Sc2Rh5GaB2 (210) (P4/mbm) (top layer Sc, then Rh2Ga (out of Rh3Ga) and Sc) was studied in DFT-r2SCAN, where its electron work function equals 4.1 eV.
The (010) surface of Cu2GeSeS2 (Imm2) (ending in Cu over S) was studied in DFT-r2SCAN, where its electron work function equals 4.6 eV.
Within DFT-r2SCAN, AgMo6S8 Chevrel phase (01-12) (top layer S, then S and Mo) is found to have an electron work function of 5.4 eV.
Within r²SCAN+rVV10, AuRuTe4 (001) (P2/m) (top layer Te, then Ru) is found to have an electron work function of 4.7 eV.
Within DFT-r2SCAN, CaZnSn (0001) (P63mc) (top layer Zn, then Sn) is found to have an electron work function of 4.4 eV.
Within DFT-r2SCAN, Sc3C (10-11) (R-3m) (top layer Sc, then C) is found to have an electron work function of 2.8 eV.
Mn2CoAl3 (001) (P4/mmm) (top layer Mn, then Al and Co) was studied in DFT-r2SCAN, where its electron work function equals 3.6 eV.
Within DFT-r2SCAN, the (211) surface of CuVO3 (Im-3) (ending in O over O and O) is found to have an electron work function of 5.8 eV.
Within DFT-r2SCAN, the (011) surface of LiEu2IrO6 (P21/c) (ending in O over Eu) is found to have an electron work function of 4.5 eV.
YPtGe (100) (Pnma) (top layer a half layer of Y, then Ge) was studied in DFT-r2SCAN, where its electron work function equals 3.5 eV.
Within DFT-r2SCAN, the (0001) surface of MoNiP2 (P63/mmc) (ending in P over Mo) is found to have an electron work function of 5.6 eV.
Y2PdCuAl4 (100) (Amm2) (top layer YCu, then Al) was studied in DFT-r2SCAN, where its electron work function equals 2.8 eV.